reaction Al(iPr-amd)(CH3)2* → Al(iPr-amd)(CH3)* + CH3* on Co(0001), iPr-amd: N,N'-diisopropylacetamidinate; RPBE//rev-vdW-DF2 (remark: no saddle, as the path falls straight to the products); apparent barrier along the proposed path, referenced to the gas-phase reactant 2.32 eV
the reaction HCOOH* → COOH* + H* on Ru(10-15) precovered with 2.4 Me-amd per nm², 1.69 nm² cell, Me-amd: N,N'-dimethylacetamidinate; rev-vdW-DF2 (remark: this method missed its lab check on clean surfaces' barriers; any barrier to entering the layer is left out; no saddle, as the path falls straight to the products); apparent barrier along the proposed path, referenced to the gas-phase reactant -0.69 eV
surface reaction Al(CH₃)₃(ads) → Al(CH₃)₂(ads) + CH₃(ads) on Al/Ir-terminated IrAl(110) with preadsorbed Ir at a coverage of 15.6 nm⁻², A = 1.02 nm²; r²SCAN+rVV10//rev-vdW-DF2 (remark: the same calculation in rev-vdW-DF2 missed its lab check on clean surfaces' barriers; no saddle, as the path falls straight to the products; a reactant or product has no intact minimum); apparent barrier along the proposed path, referenced to the gas-phase reactant -3.13 eV
MoBr₄* dissociation to MoBr₃* + Br* on B/Mo(110) with 23.2 B atoms/nm², A = 1.12 nm²; rev-vdW-DF2 (remark: this method missed its lab check on clean surfaces' barriers; no saddle was found on the path); apparent barrier along the proposed path, referenced to the gas-phase reactant -1.51 eV
reaction Cu(Me-amd)* → Cu(CH3NC(CH3)NCH2)* + H* on Al-terminated θ-CuAl2(001) precovered with 15.7 Al per nm², 1.46 nm² cell, Me-amd: N,N'-dimethylacetamidinate; rev-vdW-DF2 (remark: this method missed its lab check on clean surfaces' barriers; the surface itself rearranges; no saddle was found on the path); apparent barrier along the proposed path, referenced to the gas-phase reactant -3.28 eV
SiI₃CH₃(ads) → SiI₂CH₃(ads) + I(ads) on HfSi(210) (Si termination, b < c < a setting); RPBE//rev-vdW-DF2 (remark: it probably has a faster way to split; no saddle was found on the path; the top lies below the separated reactants or products); apparent barrier along the proposed path, referenced to the gas-phase reactant -0.97 eV
transfer of a CH₃CH(CH₂)CH₃ ligand from adsorbed Al(CH₃CH(CH₂)CH₃)2(EtCp) to the Al-terminated NiAl(100) surface, leaving Al(CH₃CH(CH₂)CH₃)(EtCp)*; optB88-vdW//rev-vdW-DF2 (remark: the same calculation in rev-vdW-DF2 missed its lab check; no saddle was found on the path); apparent barrier along the proposed path, referenced to the gas-phase reactant -3.02 eV
the reaction RuF5* → RuF4* + F* on Ru/Si-terminated CsCl-type RuSi(110) precovered with 10.3 H per nm², 0.97 nm² cell; rev-vdW-DF2 (remark: this method missed its lab check on clean surfaces' barriers; the barrier may be far too high, as the path may not begin at the reactant's lowest pose; the layer rearranges into a higher form than its reference, and a lower one may exist; the barrier may be far too high, as the top wasn't joined to the reactant; no saddle, as the path falls straight to the products); apparent barrier along the proposed path, referenced to the gas-phase reactant -3.82 eV
the reaction BH2OC(CH3)(CHC(CH3)(O))* → BHOC(CH3)(CHC(CH3)(O))* + H* on Ir(100); optB88-vdW//rev-vdW-DF2 (remark: the same calculation in rev-vdW-DF2 missed its lab check; no saddle was found on the path); apparent barrier along the proposed path, referenced to the gas-phase reactant -2.17 eV
the reaction MoO2Cl2* → MoO2Cl* + Cl* on Si-terminated Mo3Si(110) precovered with 8.9 Si per nm², 1.35 nm² cell; optB88-vdW//rev-vdW-DF2 (remark: the same calculation in rev-vdW-DF2 missed its lab check on clean surfaces' barriers; no saddle, as the path falls straight to the products); apparent barrier along the proposed path, referenced to the gas-phase reactant -2.45 eV
reaction Rh(MeCp)(chd)* → Rh(chd)* + (MeCp)* on Rh(211) precovered with 1.7 (MeCp) per nm², 1.78 nm² cell, chd: 1,3-cyclohexadiene; r²SCAN+rVV10//rev-vdW-DF2 (remark: the same calculation in rev-vdW-DF2 missed its lab check on clean surfaces' barriers; the layer has a lower arrangement that the search missed; the barrier may be far too high, as the top wasn't joined to the reactant; no saddle, as the path falls straight to the products; the slab's lower magnetic state isn't used); apparent barrier along the proposed path, referenced to the gas-phase reactant -2.77 eV
AlI₃* → AlI₂* + I* on the Al-terminated Al₃Ta(110) surface with 3.6 N(CH₃)₂/nm² preadsorbed, A = 1.4 nm²; r²SCAN+rVV10//rev-vdW-DF2 (remark: the same calculation in rev-vdW-DF2 missed its lab check on clean surfaces' barriers; the layer rearranges into a higher form than its reference, and a lower one may exist; no saddle, and the path may rise further); apparent barrier along the proposed path, referenced to the gas-phase reactant -0.69 eV
reaction Ru(C6H6)(chd)* → Ru(C6H6)* + chd* on Al-terminated RuAl(100) precovered with 1.2 chd per nm², 1.61 nm² cell, chd: 1,3-cyclohexadiene; RPBE//rev-vdW-DF2 (remark: no saddle, and the path may rise further); apparent barrier along the proposed path, referenced to the gas-phase reactant 4.31 eV
reaction Ti(N(CH3)2)2Cl2* → Ti(CH3NCH2)(N(CH3)2)Cl2* + H* on Al-terminated γ-TiAl(110) precovered with 3.7 N(CH3)2 per nm², A = 1.37 nm²; RPBE//rev-vdW-DF2 (remark: may include the slab's own magnetism; the program warned about an electronic state; no saddle was found on the path); apparent barrier along the proposed path, referenced to the gas-phase reactant 2.19 eV
Ni(CO)₄* → Ni(CO)₃* + CO* on Cl-precovered (5.2 nm⁻²) Ni/Si-terminated NiSi(111), A = 1.16 nm²; optB88-vdW//rev-vdW-DF2 (remark: the same calculation in rev-vdW-DF2 missed its lab check on clean surfaces' barriers; the barrier may be far too high, as the path may not begin at the reactant's lowest pose; the layer rearranges into a higher form than its reference, and a lower one may exist; the search may have missed a lower arrangement of the layer; the barrier may be far too high, as the top wasn't joined to the reactant; no saddle, as the path falls straight to the products); apparent barrier along the proposed path, referenced to the gas-phase reactant 0.48 eV
IrCl₃* ⟶ IrCl₂* + Cl* on a 12.7 nm⁻² H-precovered, Si-terminated IrSi(011) surface (b < a < c), A = 1.57 nm²; rev-vdW-DF2 (remark: this method missed its lab check on clean surfaces' barriers; the barrier may be too high, as the path starts above the reactants' lowest state; no saddle, and the path may rise further); apparent barrier along the proposed path, referenced to the gas-phase reactant -3.12 eV